Simulation summary

compound	symmetry	theory	result
cubic TaRuNi4	F-43m	MACE-MPA-0 (machine-learned potential)	modulus of rigidity (Hill average) 115.1 GPa; Young's modulus (Voigt–Reuss–Hill average) 302.6 GPa; stiffness matrix element C11 414.2 GPa; stiffness matrix element C12 202.1 GPa; stiffness matrix element C44 121.5 GPa; νH 0.315
Al2GeS	I-42d	SevenNet-l3i5 (machine-learned potential)	modulus of rigidity (Hill average) 17.87 GPa; Young's modulus (Voigt–Reuss–Hill average) 49.12 GPa; stiffness matrix element C11 81.76 GPa; stiffness matrix element C12 59.16 GPa; stiffness matrix element C13 54.19 GPa; stiffness matrix element C33 86.37 GPa